| Crystal | System | Method | Remark | Interfacial Ba–Pt contact density (Ba in the film, Pt in the electrode) [per nm²] | Minimum distance between Ba in the film and Pt in the electrode [Å] | Mean interfacial bond length between film Ba and electrode Pt [Å] |
|---|---|---|---|---|---|---|
| MFM capacitor at 0 V (ferroelectric: tetragonal P4mm BaTiO3 (001), both electrodes: Pt (001)) | 17 cation planes thick, ending in BaO, fcc Pt strained to fit the film, abrupt single-domain model, with Ca in place of all the outermost cations at its top interface, polarized away from the top interface, reached by spontaneous reversal from the opposite polarity, at the interface that the polarization points toward | r²SCAN+rVV10 | not checked against measurements | 31.8 | 3.15 | 3.98 |
| a shorted capacitor of tetragonal (P4mm) PbTiO3 (001) between Pt(001) electrodes | 17 cation planes thick, ending in PbO, fcc Pt strained to fit the film, abrupt single-domain model, with Ba in place of all the outermost cations at its top interface, polarized toward the top interface, at the interface that the polarization points toward | r²SCAN+rVV10 | not checked against measurements | 33.2 | 3.01 | 3.84 |